First-principles data

| Compound | Symmetry | Case | Functional | Result |
|---|---|---|---|---|
| Ca3YbS4 | Pm-3m, no. 221 | - | HSE06 hybrid DFT | theoretical min. direct gap 1.44 eV |
| HfGeTe4 | Cmc2_1, no. 36 | - | r2SCAN+rVV10 with independent particles and G0W0's gap | independent-particle electronic dielectric constant 13.11; polarization anisotropy of the absorption onset 0.35 eV; photovoltaic efficiency limit for an absorber thickness of 500 nm 21.6 % |
| BaGe3 | P6_3/mmc, no. 194 | wavelength: 633, thickness: 10 | GGA-PBEsol | average 700–1350 nm optical absorption per particle volume for a small spherical nanoparticle in water 3.4 μm² per μm³; mean interband contribution to Im ε between 800 and 2500 nm 14.7 |
| CaBr2 | Pmmn, no. 59 | no spin | r2SCAN+rVV10 | theoretical min. direct gap 4.69 eV |